DFT results

| formula | space group | system | method | result |
|---|---|---|---|---|
| MgS | P4/nmm | - | HSE06+D3 | computed smallest direct gap 3.749 eV |
| ordered Ge₀.₂₅Sn₀.₇₅O₂ | C2/m | - | HSEsol | computed smallest direct gap 2.704 eV |
| Ca₄N₂ClI | P6̄m2 | under uniaxial strain of -1% in the [112̄0] direction | r2SCAN0 | computed smallest direct gap 4.523 eV |
| Sr₂HgO₂Cl₂ | C2/m | - | DSH | computed smallest direct gap 6.975 eV |
| Sr₂SiO₄ | I4/mmm | - | HISS | computed smallest direct gap 7.056 eV |
| MgAg2SiSe4 | I-4 | - | LDA | computed smallest direct gap 1.048 eV |
| Mg2ZrO4 | Imma | - | HISS | computed smallest direct gap 6.382 eV |
| Cd₂HgS₂Te | I4̄m2 | - | HSE06 | computed smallest direct gap 0.973 eV |
| AlS | Pnnm | - | r2SCAN | computed smallest direct gap 2.188 eV |
| stannite-type CuMn₂InSe₄ | - | -1.5% (001) biaxial strain | HSE06 | computed smallest direct gap 1.909 eV; largest spin moment on one atom 4.502 μB; energy relative to the unstrained cell 1.879 meV/atom; mean in-plane stress, positive in tension -0.816 GPa |
| Al₃P₂As | Imm2 | -0.8% (001) biaxial strain | r2SCAN+D3(BJ) | computed smallest direct gap 1.915 eV |
| MgZn2N2 | P-3m1 | +2% biaxial strain in the (0001) plane | LAK | computed smallest direct gap 0.958 eV |
| RbScTe₂ | P3̄m1 | - | PBEsol | computed smallest direct gap 0.959 eV |
| CsInW2O8 | P-3m1 | -2% biaxial strain in the (10-10) plane | optB88-vdW | computed smallest direct gap 4.668 eV |
| CNH₆F | R3m | - | HSE06+D3 | computed smallest direct gap 8.477 eV |
| AgHg₂BSe₄ | I4̄ | - | LC-ωPBE | computed smallest direct gap 5.043 eV |
| wurtzite BeS | - | - | HSE06 | computed smallest direct gap 6.275 eV |
| B₅PAsSb₃ | R3m | +1.5% (101̄0) biaxial strain | B3LYP | computed smallest direct gap 2.179 eV |
| MgCd₂ZnTe₄ | P4̄2m | - | LDA | computed smallest direct gap 0.912 eV |
| Mg2Pb3S3Se2 | R-3m | +1% biaxial strain in the (10-10) plane | HSE06 | computed smallest direct gap 1.434 eV; energy relative to the unstrained cell 1.525 meV/atom; mean in-plane stress, positive in tension 1.010 GPa |
| InAl₃Sb₂P₂ | P3m1 | +1.5% [11̄00] uniaxial strain, lateral dimensions fixed | DD-RSH-CAM | computed smallest direct gap 0.679 eV |
| ordered Mg₀.₇₅Cd₀.₂₅Se | R3̄m | same cell size and shape as Mg₃ZnSe₄ | PBEsol | computed smallest direct gap 1.481 eV |
| Li₂ZrF₆ | P3̄1m | - | TM | computed smallest direct gap 6.809 eV |
| CsRb₂LiF₄ | Imm2 | - | HSE06 | computed smallest direct gap 6.994 eV; hole mass (harmonic mean over directions) 3.939 m_e; shear modulus (Hill average) 8.39 GPa; Young's modulus (Hill average) 22.77 GPa; Poisson's ratio (Hill average) 0.357; longitudinal speed of sound in a polycrystal 3.125 km/s |